Simulation summary

| formula | symmetry | system | method | median mean free path of heat-carrying phonons [nm] | median group speed of heat-conducting phonon modes [km/s] | thermal-conductivity-weighted median phonon lifetime [ps] |
|---|---|---|---|---|---|---|
| cadmium phosphorus triselenide (Cd2P2Se6) | R-3 | at 300 K | r2SCAN+rVV10 | 25 | 1.9 | 10 |